{"formula": "clean Rh(111) surface", "case": "W atom (in Cl5W; bonded to 5 Cl, and to 3 Rh of the surface) of reacted WCl6 (split into Cl5W (on Rh) and Cl (on Rh)), coverage 1.01 per nm²", "xc": "r2SCAN+rVV10", "remark": "other products may be lower", "smallest bonded W–Cl distance [Å]": 2.34, "d_max(W–Cl) [Å]": 2.60, "shortest W–Rh_surf bond distance [Å]": 2.41, "maximum W–Rh bond distance to the substrate [Å]": 2.70, "height above the topmost non-hydrogen atom of the adsorbate-free surface [Å]": 2.1}